First-principles data

Calculations on CuSbTe (space group Pmn2_1) with N12 yield a density of states within about 0.2 eV of the Fermi level of 0.373 states/eV per atom.

Calculations on AlRuTi (space group P-62m) with MS-PBEl yield a density of states within about 0.2 eV of the Fermi level of 0.888 states/eV per atom.

With GGA-PBEsol, we obtain for BaCdGaPd (space group R3m) a density of states within about 0.2 eV of the Fermi level of 0.605 states/eV per atom and a mean Fermi velocity of 4.791 10⁵ m/s.

Calculations on Sn3Si7 (space group R3m) (on the lattice of Ge3Si7) with GGA-PBEsol yield a density of states within about 0.2 eV of the Fermi level of 0.108 states/eV per atom.